Simulation summary

Calculations on orthorhombic LiSbO$_3$ (Pnna) with r²SCAN yield a dimensionless Fröhlich parameter α (electrons) of 1.91, an electron Fröhlich polaron binding energy E$_{pol}$ of 134.9 meV, an electron large-polaron effective mass of 0.626 m0, a hole Fröhlich coupling constant α of 4.99, a hole Fröhlich polaron binding energy E$_{pol}$ of 369.3 meV and a mean longitudinal optical phonon energy ħω_LO of 69 meV.

With r²SCAN, we obtain for monoclinic Sr$_2$(O$_2$)F$_2$ (C2/m) a dimensionless Fröhlich parameter α (electrons) of 5.04, an electron Fröhlich polaron binding energy E$_{pol}$ of 259.3 meV, a hole Fröhlich coupling constant α of 8.53, a mean longitudinal optical phonon energy ħω_LO of 48 meV, a high-frequency dielectric constant ε$_∞$ used in the polaron model of 2.54 and a static relative permittivity ε$_s$ entering the polaron model of 7.2.

Calculations on orthorhombic AgHg$_2$PO$_4$ (Pbam) with r²SCAN yield a dimensionless Fröhlich parameter α (electrons) of 1.64, an electron Fröhlich polaron binding energy E$_{pol}$ of 63.2 meV, an electron large-polaron effective mass of 0.491 m0, a hole Fröhlich coupling constant α of 2.10, a hole Fröhlich polaron binding energy E$_{pol}$ of 81.7 meV and a large-polaron mass m$_{pol}$ (holes) of 0.913 m0.

Calculations on Li2Ge2S5 (Imm2) with r²SCAN+rVV10 yield a dimensionless Fröhlich parameter α (electrons) of 0.82, an electron Fröhlich polaron binding energy E$_{pol}$ of 38.0 meV, an electron large-polaron effective mass of 0.410 m0, a hole Fröhlich coupling constant α of 1.45, a hole Fröhlich polaron binding energy E$_{pol}$ of 68.6 meV and a large-polaron mass m$_{pol}$ (holes) of 1.560 m0.

Calculations on tetrarooseveltite (BiAsO$_4$) with r²SCAN yield a dimensionless Fröhlich parameter α (electrons) of 2.30, an electron Fröhlich polaron binding energy E$_{pol}$ of 118.1 meV, an electron large-polaron effective mass of 0.927 m0, a hole Fröhlich coupling constant α of 3.18, a hole Fröhlich polaron binding energy E$_{pol}$ of 165.9 meV and a large-polaron mass m$_{pol}$ (holes) of 2.269 m0.

Calculations on KNa9In2O8 (Pnma) with r²SCAN yield a dimensionless Fröhlich parameter α (electrons) of 2.17, an electron Fröhlich polaron binding energy E$_{pol}$ of 108.2 meV, an electron large-polaron effective mass of 0.572 m0, a hole Fröhlich coupling constant α of 11.83, a mean longitudinal optical phonon energy ħω_LO of 48 meV and a high-frequency dielectric constant ε$_∞$ used in the polaron model of 3.01.

With r²SCAN, we obtain for trigonal BiSnSbO$_6$ (P312) a dimensionless Fröhlich parameter α (electrons) of 1.97, an electron Fröhlich polaron binding energy E$_{pol}$ of 108.5 meV, an electron large-polaron effective mass of 0.672 m0, a hole Fröhlich coupling constant α of 2.35, a hole Fröhlich polaron binding energy E$_{pol}$ of 130.4 meV and a large-polaron mass m$_{pol}$ (holes) of 1.060 m0.